Calculated properties

Sr₄Ni₃O₁₀ (Pbca) | DFT (r2SCAN) | net magnetization: 0.00 μB/atom
BiCuO2 (P21/m) | DFT (r2SCAN) | net magnetization: 0.00 μB/atom
NiZn₂ (Pnma) | DFT (r2SCAN) | net magnetization: 0.00 μB/atom
CaCo₂B₂ (Fddd) | DFT (r2SCAN) | net magnetization: 0.00 μB/atom